Compound	System	Theory	Remark	Initial-state Ga 1s core-level binding energy shift relative to the Ga average in the defect-free film [eV]	Change in the atom's initial-state Ga 1s binding energy on introducing the defect [eV]
low-density a-InGaZnO4 (ρ = 5.24 g/cm³)	Ga atom (bonded to 4 O; 3.57 Å from the defect) at an O vacancy (charge +2; the missing O was bonded to 1 In, 1 Ga and 1 Zn; nearest metals In at 2.2 Å, Zn at 2.7 Å, Ga at 2.8 Å, Zn at 3.0 Å and Zn at 3.2 Å)	DFT (r2SCAN)	not checked against measurements; a learned potential made the glass; without the cell's charged background, about 0.2 eV higher per unit of positive charge; with the core hole its sign may differ	0.05	0.21
amorphous Ga2O3	Ga atom (bonded to 4 O; to 5 O without the defect; 2.19 Å from the defect) at an O vacancy holding one H (charge -1; as H on metal; the missing O was bonded to 4 Ga; nearest metals Ga at 1.9 Å, Ga at 2.1 Å, Ga at 2.2 Å, Ga at 2.3 Å and Ga at 3.2 Å)	DFT (r2SCAN)	not checked against measurements; a learned potential made the glass; metals trap two of the electrons, and in HSE06 such forms are almost never as stable as charge +1; without the cell's charged background, about 0.2 eV higher per unit of positive charge; with the core hole its sign may differ	0.11	0.03
amorphous In-Ga mixed oxide with a molar In-to-Ga ratio of 1:2	Ga atom (bonded to 4 O; 3.92 Å from the defect) at interstitial H (charge -1; as H on metal; nearest metals In at 1.8 Å, In at 2.0 Å, Ga at 2.8 Å, In at 3.0 Å and In at 3.6 Å)	DFT (r2SCAN)	not checked against measurements; a learned potential made the glass; usually not the lowest form at this charge; includes a lasting rearrangement of the glass; without the cell's charged background, about 0.2 eV higher per unit of positive charge; with the core hole its sign may differ	0.13	-0.03
amorphous In-Ga-Zn oxide (In:Ga:Zn = 4:2:3)	Ga atom (bonded to 5 O; 2.33 Å from the defect) at interstitial H (charge +1; as a hydroxyl; nearest metals Ga at 2.3 Å, Zn at 2.4 Å, Ga at 2.8 Å, In at 3.1 Å and Zn at 3.2 Å)	DFT (r2SCAN)	not checked against measurements; a learned potential made the glass; without the cell's charged background, about 0.2 eV higher per unit of positive charge; with the core hole its sign may differ	0.26	-0.02
amorphous In-Ga-Zn oxide (In:Ga:Zn = 2:1:3)	Ga atom (bonded to 3 O; to 4 O without the defect; 1.34 Å from the defect) at an O vacancy holding one H (charge -1; as H on metal; the missing O was bonded to 1 In, 2 Ga and 1 Zn; nearest metals Ga at 1.3 Å, In at 1.7 Å, Zn at 2.7 Å, Ga at 3.1 Å and Zn at 3.3 Å)	DFT (r2SCAN)	not checked against measurements; a learned potential made the glass; metals trap two of the electrons, and in HSE06 such forms are almost never as stable as charge +1; without the cell's charged background, about 0.2 eV higher per unit of positive charge; with the core hole its sign may differ	0.26	0.11
a-In–Ga–Zn–O with cation ratio In:Ga:Zn = 1:4:1	Ga atom (bonded to 6 O; 3.43 Å from the defect) at interstitial H (charge -1; as a hydroxyl; nearest metals Ga at 2.4 Å, In at 2.4 Å, Ga at 2.6 Å, Ga at 2.7 Å and Ga at 3.3 Å)	DFT (r2SCAN)	not checked against measurements; a learned potential made the glass; metals trap two of the electrons, and in HSE06 such forms are almost never as stable as charge +1; includes a lasting rearrangement of the glass; without the cell's charged background, about 0.2 eV higher per unit of positive charge; with the core hole its sign may differ	-0.38	0.20
a-In–Ga–Zn–O with cation ratio In:Ga:Zn = 1:3:2	Ga atom (bonded to 4 O; 2.71 Å from the defect) at interstitial H (charge -1; as a hydroxyl; nearest metals Zn at 2.4 Å, In at 2.7 Å, Ga at 2.7 Å, Zn at 2.7 Å and In at 2.8 Å)	DFT (r2SCAN)	not checked against measurements; a learned potential made the glass; metals trap two of the electrons, and in HSE06 such forms are almost never as stable as charge +1; includes a lasting rearrangement of the glass; without the cell's charged background, about 0.2 eV higher per unit of positive charge; with the core hole its sign may differ	0.27	0.09
a-In–Ga–Zn–O with cation ratio In:Ga:Zn = 1:1:2	Ga atom (bonded to 4 O; 3.75 Å from the defect) at an O vacancy holding one H (charge -1; as H on metal; the missing O was bonded to 2 Ga and 1 Zn; nearest metals In at 1.8 Å, Zn at 2.1 Å, Ga at 2.7 Å, In at 3.0 Å and Ga at 3.1 Å)	DFT (r2SCAN)	not checked against measurements; a learned potential made the glass; it may ionize in a larger cell; metals trap two of the electrons, and in HSE06 such forms are almost never as stable as charge +1; without the cell's charged background, about 0.2 eV higher per unit of positive charge; with the core hole its sign may differ	-0.13	0.08
amorphous In-Ga mixed oxide with a molar In-to-Ga ratio of 2:1	Ga atom (bonded to 4 O; 2.93 Å from the defect) at interstitial H (charge -1; as H on metal; nearest metals In at 1.9 Å, Ga at 2.4 Å, In at 2.6 Å, Ga at 2.9 Å and In at 3.0 Å)	DFT (r2SCAN)	not checked against measurements; a learned potential made the glass; usually not the lowest form at this charge; without the cell's charged background, about 0.2 eV higher per unit of positive charge; with the core hole its sign may differ	-0.04	-0.02
amorphous Ga-Zn oxide (Ga:Zn = 5:1)	Ga atom (bonded to 4 O; 3.81 Å from the defect) at interstitial H (charge -1; as a hydroxyl; nearest metals Ga at 2.6 Å, Zn at 2.7 Å, Ga at 3.1 Å, Ga at 3.2 Å and Ga at 3.3 Å)	DFT (r2SCAN)	not checked against measurements; a learned potential made the glass; metals trap two of the electrons, and in HSE06 such forms are almost never as stable as charge +1; includes a lasting rearrangement of the glass; without the cell's charged background, about 0.2 eV higher per unit of positive charge; with the core hole its sign may differ	0.11	-0.03
amorphous In-Ga-Zn oxide (In:Ga:Zn = 1:1:4)	Ga atom (bonded to 4 O; to 5 O without the defect; 1.98 Å from the defect) at an O vacancy (charge +2; the missing O was bonded to 1 In, 1 Ga and 2 Zn; nearest metals Ga at 2.0 Å, Zn at 2.1 Å, Zn at 2.6 Å, In at 2.7 Å and Zn at 3.2 Å)	DFT (r2SCAN)	not checked against measurements; a learned potential made the glass; includes a lasting rearrangement of the glass; without the cell's charged background, about 0.2 eV higher per unit of positive charge; with the core hole its sign may differ	0.22	0.10
amorphous In-Ga-Zn oxide (In:Ga:Zn = 1:2:1)	Ga atom (bonded to 5 O; 2.38 Å from the defect) at interstitial H (charge +1; as a hydroxyl; nearest metals Ga at 2.4 Å, Ga at 2.4 Å, Zn at 2.4 Å, Ga at 2.7 Å and Zn at 2.9 Å)	DFT (r2SCAN)	not checked against measurements; a learned potential made the glass; without the cell's charged background, about 0.2 eV higher per unit of positive charge; with the core hole its sign may differ	0.37	0.40